Relaxed structures from a DFT study of these cases:
- a 2-atom Nb cluster on θ-TaN(0001), with a full layer of NH in the places of the next N
- a single Nb adatom on θ-TaN(0001), with a full layer of NH in the places of the next N
- a 3-atom Nb cluster on θ-TaN(0001), with a full layer of NH in the places of the next N
- a 4-atom Nb cluster on θ-TaN(0001), with a full layer of NH in the places of the next N
- a 5-atom Nb cluster on θ-TaN(0001), with a full layer of NH in the places of the next N
- a 6-atom Nb cluster on θ-TaN(0001), with a full layer of NH in the places of the next N

They can include metastable forms and reference structures, such as a clean host or a free molecule. Learned potentials proposed many of the starting structures, and made any amorphous part.

A slab (H12N48Nb6Ta48), relaxed in PBEsol with the first 36 atoms held:
114
Lattice="10.1499 0 0 -5.0749 8.79 0 0 0 29.4" pbc="T T F"
Ta 0 0 2
Ta 5.075 0 2
Ta 2.537 1.465 2
Ta 7.612 1.465 2
Ta 0 2.93 2
Ta 5.075 2.93 2
Ta -2.538 4.395 2
Ta 2.537 4.395 2
Ta 0 5.86 2
Ta 5.075 5.86 2
Ta -2.538 7.325 2
Ta 2.537 7.325 2
N 3.383 0 3.44
N 8.458 0 3.44
N 0.846 1.465 3.44
N 5.921 1.465 3.44
N -1.692 2.93 3.44
N 3.383 2.93 3.44
N 0.846 4.395 3.44
N 5.921 4.395 3.44
N -1.692 5.86 3.44
N 3.383 5.86 3.44
N -4.229 7.325 3.44
N 0.846 7.325 3.44
Ta 0 0 4.88
Ta 5.075 0 4.88
Ta 2.537 1.465 4.88
Ta 7.612 1.465 4.88
Ta 0 2.93 4.88
Ta 5.075 2.93 4.88
Ta -2.538 4.395 4.88
Ta 2.537 4.395 4.88
Ta 0 5.86 4.88
Ta 5.075 5.86 4.88
Ta -2.538 7.325 4.88
Ta 2.537 7.325 4.88
N 3.383 -0.001 6.32
N 8.458 0.001 6.32
N 0.846 1.465 6.322
N 5.922 1.462 6.317
N -1.69 2.927 6.317
N 3.38 2.929 6.317
N 0.846 4.395 6.32
N 5.92 4.395 6.311
N -1.69 5.863 6.317
N 3.38 5.861 6.317
N -4.228 7.328 6.317
N 0.846 7.325 6.322
Ta 5.073 2.928 7.739
Ta -2.535 4.395 7.739
Ta 5.074 5.862 7.739
Ta 10.147 0.001 7.761
Ta 2.538 1.462 7.761
Ta 7.612 1.465 7.758
Ta 0.002 2.932 7.761
Ta 2.537 4.395 7.758
Ta 0.002 5.858 7.761
Ta -2.538 7.325 7.757
Ta 2.538 7.328 7.761
Ta -0.003 8.789 7.761
N 5.92 4.395 9.146
N 8.457 0.002 9.186
N 0.845 1.465 9.195
N 5.918 1.465 9.166
N -1.69 2.933 9.166
N 3.385 2.928 9.166
N 0.848 4.395 9.186
N -1.69 5.857 9.165
N 3.385 5.862 9.166
N 0.846 7.325 9.195
N 5.917 7.325 9.165
N -1.693 8.788 9.185
Ta 0.014 0.007 10.64
Ta 2.524 1.474 10.639
Ta 7.617 1.457 10.634
Ta -0.002 2.914 10.641
Ta 5.072 2.926 10.579
Ta -2.533 4.395 10.578
Ta 2.528 4.395 10.634
Ta -0.001 5.876 10.64
Ta 5.073 5.864 10.578
Ta -2.533 7.333 10.632
Ta 2.525 7.316 10.641
Ta 0.014 8.783 10.639
N 0.845 1.465 11.882
N 5.951 1.474 11.946
N 8.43 2.909 11.945
N 3.376 2.961 11.946
N 5.92 4.395 11.877
N 3.378 5.825 11.945
N -1.716 5.884 11.944
N -4.197 7.316 11.944
N 0.846 7.324 11.882
N 8.458 0.001 11.969
N 0.847 4.396 11.969
N -1.695 8.785 11.966
H 8.195 0.454 12.874
H 0.847 1.464 12.903
H 1.371 4.394 12.874
H 0.844 7.325 12.903
H -1.957 8.331 12.873
Nb 4.313 1.611 13.085
Nb -1.028 4.395 13.085
Nb 4.32 7.168 13.085
Nb 6.735 2.97 13.319
Nb 4.279 4.388 13.319
Nb 6.745 5.823 13.317
H 5.705 1.753 14.464
H 3.738 2.887 14.463
H -1.845 3.254 14.464
H 5.921 4.395 14.515
H -1.837 5.538 14.465
H 3.74 5.889 14.464
H 5.714 7.037 14.465

A slab (H12N48Nb6Ta48, net moment 3 μB), relaxed in r2SCAN+rVV10 with the first 36 atoms held:
114
Lattice="10.1499 0 0 -5.0749 8.79 0 0 0 29.4" pbc="T T F"
Ta 0 0 2
Ta 5.075 0 2
Ta 2.537 1.465 2
Ta 7.612 1.465 2
Ta 0 2.93 2
Ta 5.075 2.93 2
Ta -2.538 4.395 2
Ta 2.537 4.395 2
Ta 0 5.86 2
Ta 5.075 5.86 2
Ta -2.538 7.325 2
Ta 2.537 7.325 2
N 3.383 0 3.44
N 8.458 0 3.44
N 0.846 1.465 3.44
N 5.921 1.465 3.44
N -1.692 2.93 3.44
N 3.383 2.93 3.44
N 0.846 4.395 3.44
N 5.921 4.395 3.44
N -1.692 5.86 3.44
N 3.383 5.86 3.44
N -4.229 7.325 3.44
N 0.846 7.325 3.44
Ta 0 0 4.88
Ta 5.075 0 4.88
Ta 2.537 1.465 4.88
Ta 7.612 1.465 4.88
Ta 0 2.93 4.88
Ta 5.075 2.93 4.88
Ta -2.538 4.395 4.88
Ta 2.537 4.395 4.88
Ta 0 5.86 4.88
Ta 5.075 5.86 4.88
Ta -2.538 7.325 4.88
Ta 2.537 7.325 4.88
N 0.845 1.464 6.315
N 5.92 1.466 6.315
N -1.691 2.93 6.314
N 3.381 2.935 6.319
N 0.85 4.396 6.321
N 5.917 4.4 6.32
N -1.69 5.86 6.316
N 3.383 5.861 6.327
N 0.849 7.324 6.32
N 5.918 7.321 6.32
N -1.691 8.789 6.314
N 3.382 8.786 6.319
Ta 5.076 0 7.761
Ta 2.538 1.465 7.759
Ta 7.612 1.463 7.758
Ta 0.002 2.929 7.763
Ta 5.072 2.935 7.764
Ta 2.538 4.402 7.784
Ta 7.61 4.395 7.76
Ta 0.004 5.857 7.767
Ta 5.069 5.863 7.788
Ta -2.538 7.322 7.765
Ta 2.538 7.324 7.776
Ta 5.077 8.785 7.764
N 0.84 1.451 9.172
N 5.914 1.472 9.175
N 3.382 2.942 9.188
N 8.455 2.918 9.168
N 0.855 4.394 9.194
N 5.909 4.403 9.191
N -1.678 5.861 9.18
N 3.371 5.879 9.244
N 0.844 7.322 9.193
N 5.919 7.315 9.195
N -1.68 8.784 9.172
N 3.386 8.789 9.186
Ta 5.053 0.029 10.636
Ta 2.536 1.451 10.614
Ta 7.593 1.501 10.625
Ta 0.006 2.919 10.625
Ta 5.081 2.922 10.629
Ta -2.527 4.39 10.616
Ta -0.012 5.84 10.643
Ta -2.531 7.313 10.63
Ta 2.487 7.399 10.648
Ta -5.048 8.786 10.633
Ta 2.562 4.36 10.705
Ta 5.087 5.824 10.725
N 3.359 -0.001 11.876
N 0.86 1.472 11.869
N 3.39 2.843 11.881
N -1.676 2.947 11.869
N 5.996 4.342 11.885
N -1.705 5.848 11.88
N 8.562 0.191 12.039
N 5.936 1.442 11.983
N 0.83 4.344 12.004
N -4.211 7.328 12.017
N 0.634 7.342 12.117
N 3.691 5.394 12.431
H 8.949 0.975 12.6
H -0.255 7.379 12.642
H 5.607 2.002 12.776
H 0.505 3.844 12.84
H -3.556 7.404 12.803
H 3.356 0.11 12.886
H 0.918 1.437 12.882
H 3.333 2.763 12.89
H 8.394 2.987 12.881
H 6.079 4.344 12.896
H -1.73 5.765 12.89
H 4.068 4.647 13.028
Nb 1.807 5.916 13.078
Nb 4.131 7.358 13.181
Nb 1.774 8.744 13.4
Nb 2.137 6.715 15.555
Nb 3.81 8.541 15.55
Nb 6.581 0.357 15.877

A slab (H12N48Nb6Ta48), relaxed in RPBE with the first 36 atoms held:
114
Lattice="10.1499 0 0 -5.0749 8.79 0 0 0 29.4" pbc="T T F"
Ta 0 0 2
Ta 5.075 0 2
Ta 2.537 1.465 2
Ta 7.612 1.465 2
Ta 0 2.93 2
Ta 5.075 2.93 2
Ta -2.538 4.395 2
Ta 2.537 4.395 2
Ta 0 5.86 2
Ta 5.075 5.86 2
Ta -2.538 7.325 2
Ta 2.537 7.325 2
N 3.383 0 3.44
N 8.458 0 3.44
N 0.846 1.465 3.44
N 5.921 1.465 3.44
N -1.692 2.93 3.44
N 3.383 2.93 3.44
N 0.846 4.395 3.44
N 5.921 4.395 3.44
N -1.692 5.86 3.44
N 3.383 5.86 3.44
N -4.229 7.325 3.44
N 0.846 7.325 3.44
Ta 0 0 4.88
Ta 5.075 0 4.88
Ta 2.537 1.465 4.88
Ta 7.612 1.465 4.88
Ta 0 2.93 4.88
Ta 5.075 2.93 4.88
Ta -2.538 4.395 4.88
Ta 2.537 4.395 4.88
Ta 0 5.86 4.88
Ta 5.075 5.86 4.88
Ta -2.538 7.325 4.88
Ta 2.537 7.325 4.88
N 0.845 1.464 6.336
N 5.92 1.465 6.339
N -1.692 2.929 6.335
N 3.381 2.934 6.339
N 0.849 4.396 6.343
N 5.917 4.4 6.34
N -1.69 5.86 6.338
N 3.383 5.861 6.347
N 0.848 7.324 6.343
N 5.918 7.322 6.342
N -1.69 8.789 6.336
N 3.382 8.787 6.341
Ta 5.076 -0.001 7.811
Ta 2.538 1.465 7.802
Ta 7.611 1.463 7.805
Ta 0.001 2.929 7.806
Ta 5.071 2.934 7.809
Ta 2.537 4.402 7.826
Ta 7.61 4.395 7.803
Ta 0.004 5.859 7.815
Ta 5.07 5.863 7.829
Ta -2.537 7.322 7.809
Ta 2.537 7.325 7.817
Ta 5.076 8.786 7.809
N 0.839 1.452 9.235
N 5.915 1.468 9.247
N 3.382 2.943 9.249
N 8.454 2.916 9.234
N -1.678 5.862 9.243
N -1.678 8.782 9.24
N 8.462 0 9.25
N 0.855 4.397 9.263
N 5.906 4.403 9.253
N 3.372 5.879 9.297
N 0.848 7.321 9.263
N 5.919 7.316 9.259
Ta 5.059 0.012 10.748
Ta 2.537 1.454 10.692
Ta 7.598 1.489 10.728
Ta 0.004 2.925 10.705
Ta 5.079 2.922 10.711
Ta -2.533 4.391 10.695
Ta -0.009 5.85 10.748
Ta -2.537 7.316 10.713
Ta 2.514 7.371 10.727
Ta -5.053 8.786 10.727
Ta 2.557 4.376 10.796
Ta 5.076 5.831 10.817
N 3.345 0.008 11.977
N 0.868 1.48 11.965
N 3.388 2.848 11.981
N -1.679 2.956 11.967
N 5.99 4.344 11.987
N -1.722 5.84 11.981
N 5.924 1.457 12.098
N 0.82 4.337 12.122
N -4.215 7.33 12.132
N 8.592 0.247 12.199
N 0.529 7.338 12.336
N 3.681 5.403 12.578
H 9.022 0.956 12.841
H 5.598 1.992 12.916
H -0.34 7.318 12.902
H -3.564 7.393 12.928
H 3.346 0.104 12.993
H 0.928 1.443 12.983
H 3.339 2.758 12.994
H 8.406 2.983 12.985
H 0.511 3.833 12.968
H 6.076 4.333 13.002
H -1.754 5.752 12.995
H 4.054 4.651 13.183
Nb 1.78 5.913 13.22
Nb 4.114 7.375 13.324
Nb 1.763 8.739 13.499
Nb 2.12 6.741 15.738
Nb 3.811 8.563 15.743
Nb 6.54 0.383 16.016
